Q: What does PBEsol give for ordered Ga<sub>0.5</sub>Al<sub>0.5</sub>N in Pmc2<sub>1</sub>?
A: The a is 3.148 Å, the b-axis length is 5.441 Å, the c is 5.097 Å, the volumetric mass density is 4.745 g cm⁻³, the mean distance to the closest neighbouring atom is 1.905 Å and the mean nearest-neighbour (NN) distance of gallium for a coordination number of 4 is 1.948 Å.

Task: estimate the PBE+D3(BJ) result for an isolated sheet of MoSeTe (parallel bilayer, Te-on-Se stacking).
Answer: a 3.383 Å, mean distance to the closest neighbouring atom 2.595 Å, distance between the outermost atomic planes 10.78 Å and interlayer separation d (center to center) 7.284 Å

Task: estimate the r2SCAN result for AgTaO<sub>3</sub> in R-3c.
Answer: a 5.525 Å, c 13.79 Å, volumetric mass density 9.205 g cm⁻³, mean distance to the closest neighbouring atom 2.081 Å and mean nearest-neighbour (NN) distance of tantalum for a coordination number of 6 1.993 Å
In the lab, AgTaO3 (perovskite type) shows a density of 9.244 g/cm³ (X-ray cell volume).

Q: What does PBE+D3(BJ) give for an isolated sheet of InTe?
A: The a is 4.294 Å, the mean distance to the closest neighbouring atom is 2.816 Å and the distance between the outermost atomic planes is 5.597 Å.